lanthanum arsenide (LaAs) (space group #194), starting prototype: NiAs / DFT-PBE / formation energy: -1.37 eV/atom; vs lab value: LaAs (NaCl structure, Fm-3m): formation enthalpy = -73 kcal/mol, or -1.58 eV/atom
PdCuSn8 (space group #21) / DFT-PBEsol / volume: 23.4 Å³/atom
ordered W0.5Mo0.5Pt (space group #6), +4.5% strain along [001], no Poisson relaxation / DFT-PBEsol / theoretical band gap: 0.00 eV
Ta3Nb3V2N8 (space group P3m1) / DFT-r2SCAN / lattice constant a: 2.906 Å / lattice constant c: 22.58 Å / density: 10.41 g/cm³ / mean distance to the nearest neighbour: 2.180 Å / shortest distance from Nb to its first shell of neighbours: 2.213 Å / longest distance from Nb to its first shell of neighbours: 2.224 Å
antimony tritelluride (Sb2Te3) (space group #62), +2.4% uniaxial deformation along [001] / PBE+D3(BJ) / longest distance from Te to its first shell of neighbours: 3.319 Å / mean transverse strain: -0.880 %
Sn2SiS6, 2D form / DFT-PBEsol / theoretical smallest direct gap: 1.408 eV
ordered CdSe0.5Te0.5 (space group #160), under biaxial strain of +3% in the (0001) plane / DFT-PBEsol / theoretical smallest direct gap: 0.282 eV
CdAs (space group #61) / DFT-PBE / volume: 24.7 Å³/atom